First-principles data

Cu diffusion along the (21-31) twin boundary in hcp Ru by r2SCAN meta-GGA (remark: this method missed its lab check) => segregation energy from its most stable site in bulk Ru (negative if bound) -0.70 eV